{"compound": "cubic Y2O3", "space_group": "Ia-3", "system": "Si on Y's site next to Si on Y's site, charge +1, spin 1/2, on the Y site with 6 O at a mean 2.28 Å and the Y site with 6 O at a mean 2.28 Å, about C1 symmetry", "method": "DD-PBE0 on HSE06 geometries", "remark": "this charge is never the stable one", "total spin-up minus spin-down population of the O atoms [electrons]": 0.36, "total spin-up minus spin-down population of the Si atoms [electrons]": 0.01, "total spin-up minus spin-down population of the Y atoms [electrons]": 0.64}
{"compound": "isolated slab with 6 metal-atom layers built from bulk P42/nmc Hf0.5Zr0.5O2 in the (101) orientation", "system": "indexed on a 3.6 × 3.6 × 5.2 Å cell, Hf and Zr in alternate planes, 1×2 cell, bare, doped with 1 Si for Hf per 90 Å² cell, dopants in the middle layers", "method": "r2SCAN on r2SCAN+rVV10 geometries", "remark": "not checked against measurements", "energy of solution of silicon from α-cristobalite, releasing monoclinic HfO2 [eV per Si]": 0.775}
{"compound": "β-Ga2O3", "space_group": "C2/m", "system": "Ca on Ga's site next to a vacancy of O, charge -1, on the O site with 3 Ga at 1.84 to 1.94 Å and the Ga site with 6 O at 1.94 to 2.07 Å, atom: Ga with 3 O at 1.87 to 1.91 Å and 1 Ga at 2.53 Å, 1.6 Å from the defect", "method": "r2SCAN", "remark": "the vacancy's electrons may be shared out unevenly", "ground-state partial charge on gallium from Bader analysis [e]": 1.28, "defect-induced change in the Bader charge on gallium [e]": -0.63}
{"compound": "diamond cubic silicon", "system": "bismuth–vacancy pair (E center), charge -1, spin 1, about C3v symmetry, nucleus: Si with 4 Si at 2.36 Å, 3.91 Å from the atom with the most spin, mean of 3 alike", "method": "HSE06", "remark": "the isotropic part lacks core polarization", "isotropic hyperfine interaction with the ²⁹Si nucleus [MHz]": -8.57, "²⁹Si anisotropic HFCC A_aniso (A∥ = A_iso + 2A_aniso) [MHz]": -1.44}
{"compound": "amorphous In-Ga-Zn-O (In:Ga:Zn = 1:3:6)", "system": "O atom (bonded to 1 Ga and 2 Zn; 2.73 Å from the defect) at interstitial H (charge -1; as H on metal; nearest metals Zn at 1.7 Å, Ga at 1.9 Å, Zn at 2.1 Å, Ga at 2.4 Å and Zn at 2.9 Å)", "method": "r2SCAN", "remark": "such values missed their lab check; a learned potential made the glass; usually not the lowest form at this charge", "C_Q(¹⁷O) [MHz]": 4.71, "asymmetry parameter η of the electric field gradient tensor": 0.27}
{"compound": "clean W(110)", "system": "C atom (bonded to 2 H, C and Al, and to W of the surface; C-C 1.52 Å, C-Al 2.16 Å, C-surface W 2.44 Å) of intact adsorbed AlEt3, coverage 0.88 per nm²", "method": "r2SCAN ΔSCF on r2SCAN+rVV10 geometries", "remark": "not checked against measurements; at best metastable, as a reacted form is lower", "core-level C 1s binding-energy shift (relative to C bonded to 2 H, C and Al in gaseous AlEt3, after adding the adsorbate-free surface's work function) [eV]": -0.26, "initial-state part of the C 1s shift (relative to C bonded to 2 H, C and Al in gaseous AlEt3, after adding the adsorbate-free surface's work function) [eV]": 2.43, "final-state (screening) part of the C 1s shift (relative to C bonded to 2 H, C and Al in gaseous AlEt3, after adding the adsorbate-free surface's work function) [eV]": -2.69}
{"compound": "otherwise H-covered Ge(001)-2×1", "system": "reaction B2H6(g) → BH3* + BH3(g) (dissociative adsorption; one BH3 stays on the Ge atom) at the two atoms of one dimer (bare Ge and bare Sn), 2.56 nm² cell", "method": "r2SCAN+rVV10", "product-state bond length of the newly formed B–Ge bond [Å]": 2.08}
{"compound": "the aqueous cleavage of the Si-O bond of Si(CH3)2(OH)-OSiH3 (a cluster model of a low-k organosilicate) by HF with HCl", "system": "3 further explicit waters, etchant at 1 mol/L, its parts already together, an alternative to the lowest path found, associative path", "method": "ωB97M-V/C-PCM//B3LYP-D4", "remark": "this method missed its lab check", "effective activation Gibbs energy at 25 °C (maximum rise above the lowest preceding minimum, reactants included) [kJ mol⁻¹]": 64.2}
{"compound": "[Pb(C4H3O6)(H2O)]- (solvent: water)", "system": "distorted seesaw, singlet, ligand bound by 1 alcohol O, 1 alcohol OH and 1 carboxyl O, protonated at coordinated alcohol O; ligand, in any protonation state: L-tartrate", "method": "B3LYP-D4/C-PCM with no outer waters", "oxygen–hydrogen bond length for the most positive hydrogen [Å]": 0.970, "zero point energy E_ZP [kJ mol⁻¹]": 271.9, "coordination number of lead": 4}
{"compound": "amorphous ternary oxide containing indium and gallium in a mole ratio of 1 to 5", "system": "O atom (neighbours Ga at 1.85 Å (which has 4 O), Ga at 1.89 Å (4 O), Ga at 1.89 Å (4 O)), defect-free, quenched sample 4", "method": "HSE06 ΔSCF on r2SCAN geometries", "remark": "not checked against measurements; a learned potential made the glass", "ΔE_B(O 1s) with respect to the pristine-film O average [eV]": 0.40}
{"compound": "an extra Sn atom in phosphosilicate glass with one P to eight Si", "system": "Fermi level at mid-gap", "method": "HSE06 on r2SCAN geometries", "remark": "not checked against measurements; the glass is a bond-switching model; no lower charge was tried", "lowest-energy charge state [e]": 0.00}
{"compound": "silver in place of an tantalum atom in amorphous Ta4N5", "system": "mean over sites", "method": "PBEsol on r2SCAN geometries", "remark": "not checked against measurements; a learned potential made the glass; some hops differ from the host atom's; only 2 sites gave a value; sites were chosen for an easy hop of the host's atom", "vacancy binding energy, E_b, with a neighbouring Ta vacancy (positive if attractive) [eV]": -0.69}
{"compound": "MFM capacitor at V = 0 (film: Pca21 HfO2 (001), both electrodes: Mo (110))", "system": "8 cation planes thick, bcc Mo strained to fit the film, abrupt single-domain model, polarization counted from cubic fluorite, with 1/2 O added for each outermost cation at its top interface, polarized toward the top interface, at the interface that the polarization points toward", "method": "r2SCAN+rVV10", "remark": "not checked against measurements", "N_contacts/A for O(film)–Mo(electrode) [per nm²]": 17.8, "d_min(O_film–Mo_electrode) [Å]": 2.00, "average length of interfacial contacts between O atoms of the film and Mo atoms of the electrode [Å]": 2.20, "N_contacts/A for Hf(film)–Mo(electrode) [per nm²]": 26.7, "d_min(Hf_film–Mo_electrode) [Å]": 2.90, "average length of interfacial contacts between Hf atoms of the film and Mo atoms of the electrode [Å]": 3.37}
{"compound": "silicon carbide", "space_group": "P63mc", "system": "O substituting for C at an a-type threading edge dislocation (TED), 4H polytype, Burgers vector 1/3⟨11-20⟩, line along [0001], glide plane (1-100), lowest core structure found, one defect per 10.1 Å of line", "method": "r2SCAN", "nearest-neighbor distance of O at the dislocation core, charge state 0 [Å]": 1.73, "Löwdin atomic charge of O at the dislocation core (defect charge state 0) [e]": -0.72, "distance of the lowest-energy site from the dislocation core centre, charge state 0 [Å]": 2.2, "ΔV/V (Voronoi) of its most favorable site in the clean core (q = 0) [%]": 17.8}
{"compound": "amorphous SiO2 with 4.1 OH per nm²", "system": "band of the O-H stretch of hydrogen-bonded OH bonded to Si (2 modes per cell) at the reacting site before the step O-H* + O-MoOCl3* → (O)2MoOCl2* + HCl (earlier: MoOCl4 binds at O-H and loses Cl as HCl), 1.5 nm² cell", "method": "PBEsol", "remark": "not checked against measurements; one small patch, and a learned potential made the glass", "integrated IR absorption intensity per cell, polarised along the surface normal [km/mol]": 160}
{"compound": "InP", "space_group": "F-43m", "system": "recoiling P atom, bonded to 4 In, 144-atom cell at 0 K, kicked about 3° off [100], 52° from pointing at a bonded neighbour, on a line that passes 1.9 Å from the In atom 4.5 Å ahead, one trajectory after a recoil of 10.9 eV", "method": "r2SCAN molecular dynamics", "PKA kinetic energy at t = 437.37 fs [eV]": 0.45, "PKA kinetic energy at t = 651.29 fs [eV]": 0.09}